First-principles data

| compound | space group | case | functional | remark | result |
|---|---|---|---|---|---|
| Sc3S4 | #12 | (201)-oriented surface | r2SCAN meta-GGA | - | work function 4.0 eV |
| ZrTiN2 | R-3m | (10-14) surface | r2SCAN meta-GGA | on (10−14), with the saddle 0.53 eV below the gas | barrier to splitting gaseous H2O in r2SCAN 0.00 eV |
| WLaBO6 | #4 | - | r2SCAN meta-GGA | - | density 6.18 g/cm³; energy above competing phases 1 meV/atom; cohesive energy 6.79 eV/atom |
| Ba2LaPd9 | R-3m | - | r2SCAN meta-GGA | - | formation energy -0.6 eV/atom |
| Ni4Co3Hf2 | #12 | - | r2SCAN meta-GGA | - | bulk modulus 198 GPa |
| Pd4KSe2 | #65 | - | r2SCAN meta-GGA | - | density 7.21 g/cm³; energy above competing phases 31 meV/atom; cohesive energy 3.68 eV/atom; states at Fermi level 0.72 per eV per atom |
| CrCoSr2O6 | #8 | - | r2SCAN+U | - | volume 11 Å³/atom |
| NbCuO3 | #12 | (010)-oriented surface | r2SCAN+rVV10 | - | surface energy 1.1 J/m2 |
| InPd2Sr | #194 | (10-12)-oriented surface | r2SCAN meta-GGA | - | surface energy 0.9 J/m2 |
| AuIrBa6 | #11 | nonmagnetic calculation | r2SCAN meta-GGA | - | density 5.51 g/cm³; cohesive energy 3.13 eV/atom; states at Fermi level 0.876 per eV per atom |
| ordered Hf0.5Zr2.5N2 | #12 | O_i | r2SCAN meta-GGA | - | binding energy of one added O atom 5.42 eV; volume that one added O atom takes up -2.0 Å³; change of the cell's net moment with one O atom added 0.00 μB |
| ordered Mg0.5Hg0.4375Zn0.0625SiAs2 | #82 | - | r2SCANh | - | calculated band gap with spin-orbit coupling 1.62 eV; density 5.01 g/cm³; energy above competing phases 11 meV/atom |